First-principles data

KAg2Cl3 (#71) by r²SCAN+rVV10 => E_f -1.18 eV/atom
Ag2MgSiS4 (#121) by r²SCAN+rVV10 => E_f -0.75 eV/atom
c-Si, without spin polarization by r²SCAN+rVV10 => E_f 0.00 eV/atom
stannite Cu2MgSnS4 by DFT (r2SCAN) => E_f -0.73 eV/atom